DFT results

With DD-r2SCAN, we obtain for N on P's site next to a vacancy of P in zinc-blende InP (F-43m) (in its lowest form at each charge) a (+1/-1) CTL above the VBM of 0.97 eV, a shift per unit pressure of the (+1/-1) defect level measured from the valence band edge, ET − EV of -49 meV/GPa and a pressure coefficient of EC − ε(+1/-1) of 137 meV/GPa.
With DD-r2SCAN, we obtain for the W_Ti defect in rutile (titanium(IV) oxide) (net magnetization 1 μB (q = +1), 2 μB (q = 0)) (remark: depends on the cell's size) a (+1/0) CTL above the VBM of 3.16 eV and a (+1/0) CTL below the CBM of 0.31 eV.
With PBEsol on r2SCAN geometries, we obtain for interstitial Rh in amorphous Y₂Si₂O₇ (lowest-energy site per supercell, averaged over supercells) (remark: not checked against measurements; a learned potential made the glass) a (+3/+2) CTL above the VBM of 0.97 eV, a (+2/+1) CTL above the VBM of 1.39 eV and a (+1/-1) CTL above the VBM of 2.48 eV.
Calculations on Si_S point defect in suspended monolayer GaS with dielectric-dependent range-separated hybrid r2SCAN (remark: such values missed their lab check) yield a (+1/0) CTL above the VBM of 0.79 eV, a (+1/0) CTL below the CBM of 3.50 eV, an ε(+1/0) vs. vacuum of -6.55 eV, a (0/-1) CTL above the VBM of 2.59 eV, a (0/-1) CTL below the CBM of 1.70 eV and an ε(0/-1) vs. vacuum of -4.75 eV.
Calculations on Ni/2H-WS₂ (adatom on a free-standing monolayer, εxx = εyy = +4%) with rev-vdW-DF2 (remark: such values missed their lab check) yield a (+1/0) CTL above the VBM of -0.26 eV, a (+1/0) CTL below the CBM of 1.27 eV and an ε(+1/0) vs. vacuum of -6.00 eV.
With DD-r2SCAN, we obtain for the Hf_Si–Ge_Si center in beta-trisilicon tetranitride (net magnetization 0 μB (q = 0), 1 μB (q = -1)) (remark: one charge is never the lowest (negative U); the pair isn't bound at some charges) a (0/-1) CTL above the VBM of 5.24 eV and a (0/-1) CTL below the CBM of 1.71 eV.
With DFT (r2SCAN), we obtain for the Nb_Hf–Ca_Hf center in monoclinic hafnium(IV) oxide (P2₁/c, no. 14) (minimum-energy configuration at every charge state) (remark: not checked against measurements) a (-1/-2) CTL above the VBM of 3.63 eV, a shift per unit pressure of the (-1/-2) defect level measured from the valence band edge, ET − EV of 22 meV/GPa and a pressure coefficient of EC − ε(-1/-2) of -16 meV/GPa.
Calculations on 1T-SnS₂ (monolayer, free-standing), defect: Cr adatom with r2SCAN+rVV10 (remark: the adatom has sunk in, nearly as a split interstitial; such values missed their lab check) yield a (+1/0) CTL above the VBM of 1.05 eV, a (+1/0) CTL below the CBM of 0.90 eV and an ε(+1/0) vs. vacuum of -6.06 eV.
With HISS, we obtain for the Te_Si–B_Si center in elemental silicon (Si) (net magnetization 0 μB (q = +1), 1 μB (q = 0)) (remark: depends on the cell's size; this method missed its lab check) a (+1/0) CTL above the VBM of 1.34 eV and a (+1/0) CTL below the CBM of 0.08 eV.
With hybrid DFT (HSE06), we obtain for the Si_C–Mg_C center in diamond (carbon) (minimum-energy configuration at every charge state) a (0/-1) CTL above the VBM of 4.31 eV, a shift per unit pressure of the (0/-1) defect level measured from the valence band edge, ET − EV of 10 meV/GPa and a pressure coefficient of EC − ε(0/-1) of -4 meV/GPa.
With hybrid DFT (HSE06), we obtain for the Se_O defect in antiferroelectric lead(II) zirconate (4f site with 2 Zr neighbours at a mean 2.05 Å) (remark: a charge may not be stable; a lower state may be missing; the host's gap is unsure) a (0/-4) CTL above the VBM of 3.64 eV and a (0/-4) CTL below the CBM of 0.29 eV.
With DD-r2SCAN, we obtain for the Li_Al–Hf_Al center in aluminium nitride (AlN) (minimum-energy configuration at every charge state) (remark: not checked against measurements) a (0/-1) CTL above the VBM of 1.83 eV, a shift per unit pressure of the (0/-1) defect level measured from the valence band edge, ET − EV of -4 meV/GPa and a pressure coefficient of EC − ε(0/-1) of 48 meV/GPa.